Formula, Space group, Case, Functional, Remark, Result
monoclinic In2Te, "C2/m, No. 12", -, DFT-PBEsol, -, D(E) averaged from about 0.2 eV below to about 0.2 eV above EF 0.410 states/eV per atom
Mo2Al, I4/mmm, -, HISS, -, D(E) averaged from about 0.2 eV below to about 0.2 eV above EF 0.582 states/eV per atom; mean magnitude of the group velocity on the Fermi surface 4.862 10⁵ m/s
rhombohedral FeSnF6, "R-3, No. 148", -, r2SCAN+rVV10, -, D(E) averaged from about 0.2 eV below to about 0.2 eV above EF 0.637 states/eV per atom; spin polarization near EF -97.77 %; maximum site-projected spin moment 3.623 μB
orthorhombic ZrPt2In, "Pmmm, No. 47", -, HISS, -, D(E) averaged from about 0.2 eV below to about 0.2 eV above EF 0.377 states/eV per atom; mean magnitude of the group velocity on the Fermi surface 5.650 10⁵ m/s
In3O4I, P4/mmm, on the lattice of Bi3O4I, DFT-HSE06, -, D(E) averaged from about 0.2 eV below to about 0.2 eV above EF 0.085 states/eV per atom
monoclinic Fe2Pt3Ni, "C2/m, No. 12", -, SOGGA11, -, D(E) averaged from about 0.2 eV below to about 0.2 eV above EF 1.005 states/eV per atom; spin polarization near EF -54.01 %; maximum site-projected spin moment 3.020 μB
tetragonal Nb5Ru, "P4/mmm, No. 123", -, LDA+SOC, -, D(E) averaged from about 0.2 eV below to about 0.2 eV above EF 0.809 states/eV per atom
hexagonal W2N, "P63/mmc, No. 194", -, r2SCAN-L, -, D(E) averaged from about 0.2 eV below to about 0.2 eV above EF 0.620 states/eV per atom
CoSn2, I4/mcm, +2.4% uniaxial strain along [100], LDA (VWN), -, D(E) averaged from about 0.2 eV below to about 0.2 eV above EF 0.503 states/eV per atom
rhombohedral B4N2PAs, "R3m, No. 160", -, DFT (LDA), -, D(E) averaged from about 0.2 eV below to about 0.2 eV above EF 0.027 states/eV per atom
rhombohedral MoV2S6, "R-3, No. 148", "ε_[11-20] = +1.6%, uniaxial", DFT (LDA), -, D(E) averaged from about 0.2 eV below to about 0.2 eV above EF 0.583 states/eV per atom; strain-induced change in total energy 2.682 meV per atom; applied uniaxial stress (σ > 0 for tension) 2.893 GPa
hexagonal Mg7Sb, "P-6m2, No. 187", -, DFT-PBEsol, -, D(E) averaged from about 0.2 eV below to about 0.2 eV above EF 0.354 states/eV per atom
HfGeAs, P4/nmm, -, LDA (VWN), -, D(E) averaged from about 0.2 eV below to about 0.2 eV above EF 0.357 states/eV per atom
rhombohedral WSiC2, "R3m, No. 160", -, r2SCAN-L, -, D(E) averaged from about 0.2 eV below to about 0.2 eV above EF 0.397 states/eV per atom; mean magnitude of the group velocity on the Fermi surface 3.384 10⁵ m/s
tetragonal Zr2Cu2GeSiP2, "P-4m2, No. 115", -, DFT (LDA), -, D(E) averaged from about 0.2 eV below to about 0.2 eV above EF 0.154 states/eV per atom
orthorhombic Ta2V2CN3, "Pmm2, No. 25", -, HSE12s, "doubtful: the average over energy may be far from the value at the Fermi level itself, and can even change the other way", D(E) averaged from about 0.2 eV below to about 0.2 eV above EF 0.265 states/eV per atom
hexagonal ZrV2B6, "P6/mmm, No. 191", using the NbV2B6 cell parameters, rMGGAC, "doubtful: the run may have ended in a false, metastable or unconverged electronic or spin state", D(E) averaged from about 0.2 eV below to about 0.2 eV above EF 0.359 states/eV per atom
tetragonal Y3PdAg2, "P4/mmm, No. 123", P = 1 GPa, DFT-r2SCAN, -, D(E) averaged from about 0.2 eV below to about 0.2 eV above EF 0.668 states/eV per atom
rhombohedral ZrMo4, "R-3m, No. 166", -, PBEsol+SOC, -, D(E) averaged from about 0.2 eV below to about 0.2 eV above EF 0.570 states/eV per atom
monoclinic Ru2RhAl, "P2/m, No. 10", -, DFT-HSE06, -, D(E) averaged from about 0.2 eV below to about 0.2 eV above EF 0.772 states/eV per atom; mean magnitude of the group velocity on the Fermi surface 4.203 10⁵ m/s
trigonal LaZrPt2Ge2, "P-3m1, No. 164", -, MS-B86bl, -, D(E) averaged from about 0.2 eV below to about 0.2 eV above EF 0.476 states/eV per atom
trigonal Pd2In3, "P-3m1, No. 164", -, optB86b-vdW, -, D(E) averaged from about 0.2 eV below to about 0.2 eV above EF 0.311 states/eV per atom
cubic FeSi, "Pm-3m, No. 221", +1% equibiaxial strain in (001), DFT-PBEsol, -, D(E) averaged from about 0.2 eV below to about 0.2 eV above EF 0.365 states/eV per atom; strain-induced change in total energy 3.399 meV per atom; ⟨σ∥⟩ (tension positive) 5.245 GPa
tetragonal Y2NiGa, "P4/mmm, No. 123", -, rMS-RPBEl, -, D(E) averaged from about 0.2 eV below to about 0.2 eV above EF 0.576 states/eV per atom
TiTaWAl, F-43m, -, DFT-r2SCAN, "doubtful: the average over energy may be far from the value at the Fermi level itself, and can even change the other way", D(E) averaged from about 0.2 eV below to about 0.2 eV above EF 0.313 states/eV per atom
WPt2Cu, P4/mmm, +1.5% biaxial strain in the (100) plane, TM, -, D(E) averaged from about 0.2 eV below to about 0.2 eV above EF 0.471 states/eV per atom; mean magnitude of the group velocity on the Fermi surface 5.537 10⁵ m/s; strain-induced change in total energy 8.281 meV per atom; ⟨σ∥⟩ (tension positive) 6.929 GPa
rhombohedral Zr4Cr, "R-3m, No. 166", -, r2SCAN+rVV10, -, D(E) averaged from about 0.2 eV below to about 0.2 eV above EF 0.889 states/eV per atom
tetragonal MgTa2Zr, "P4mm, No. 99", using the MgHf2Zr cell parameters, DFT-PBEsol, -, D(E) averaged from about 0.2 eV below to about 0.2 eV above EF 1.328 states/eV per atom; mean magnitude of the group velocity on the Fermi surface 2.124 10⁵ m/s; ħω_p (directional average) 3.651 eV; in-plane Drude plasma frequency 4.125 eV; Drude ħω_p (c-axis component) 2.443 eV; (ρλ)_avg over directions 12.15 10⁻¹⁶ Ω m²
PtAuNi2Si2, P3m1, -, AM05, -, D(E) averaged from about 0.2 eV below to about 0.2 eV above EF 0.367 states/eV per atom
Sb4SSe5, C2/m, -, optB88-vdW, -, D(E) averaged from about 0.2 eV below to about 0.2 eV above EF 0.123 states/eV per atom
tetragonal AuAg2In, "I-4m2, No. 119", -, DFT-HSE06, -, D(E) averaged from about 0.2 eV below to about 0.2 eV above EF 0.236 states/eV per atom; mean magnitude of the group velocity on the Fermi surface 15.63 10⁵ m/s
cubic Li3Al, "Fm-3m, No. 225", -, DFT-PBEsol, -, D(E) averaged from about 0.2 eV below to about 0.2 eV above EF 0.412 states/eV per atom; mean magnitude of the group velocity on the Fermi surface 8.069 10⁵ m/s